DFT results

r2SCAN meta-GGA gives TiAl on InAlP2(001) an interface energy E_int of -0.13 J/m2.